Computed values

formula	system	functional	remark	share of the named motion in the band [%]
hydroxylated α-cristobalite SiO₂(101) (single silanols, 4.9 OH/nm²)	band of the rock of CH3 bonded to N (mixed with the antisymmetric N-C stretch of CH3 bonded to N; the lower in wavenumber of 2 such; 10 modes per cell) at the reacting site after the step Al-O-H* + Hf(NMe2)4 → Al-O-Hf(NMe2)3* + HNMe2 (earlier: AlMe3 monomer binds at O-H and loses Me as CH4, then H2O replaces the grafted group's Me with OH, releasing CH4 (twice)), 1.6 nm² cell	r²SCAN+rVV10	the product may have lower forms	75